Calculated properties

Crystal, Case, Method, Remark, "W 4f7/2 BE (vs. EF, one-point calibration to experiment) [eV]", W 4f7/2 binding energy shift relative to the substrate peak [eV]
bare W(110), "surface W atom (bonded to 10 W, and to Hf of the adsorbate; level with the adsorbate-free surface's top heavy atom; one of 2 alike) beside intact adsorbed HfCp(NMe2)3, coverage 0.88 per nm²", PBEsol ΔSCF on r2SCAN+rVV10 geometries, "its lab check passed, but had no case like this; partly dissociated, with a bond stretched by over 18%", 30.93, -0.46